DFT results

| Formula | Symmetry | Case | Method | Remark | Reciprocal of the direction-averaged inverse hole effective mass [m_0] |
|---|---|---|---|---|---|
| Ga₂ScBN₄ | P3m1, No. 156 | - | r2SCAN+rVV10 | - | 0.693 |
| Si₂N₂O | Cmc2₁, No. 36 | (001) in-plane biaxial strain of +0.5% | revPBE+D3(BJ) | doubtful | 3.009 |